Calculated properties

With HSE06@PBE, we obtain for a two-dimensional (2D) nanosheet of ordered In$_{0.5}$Ga$_{0.5}$S (in the unit cell of InGaSe$_2$) (remark: doubtful) an E$_{vac}$ − E$_{VBM}$ of 6.6 eV.